Computed values

amorphous Ti–Zr–Ta–O (13.2 at.% Ti, 11.6 at.% Zr, 7.4 at.% Ta and 67.9 at.% O) by r2SCAN+rVV10 (remark: a learned potential made the glass) -> material density 5.567 g/cm³, tensile modulus 121 GPa, mean cation coordination number 5.96, bond length (mean) 2.021 Å, formation energy -3.35 eV atom⁻¹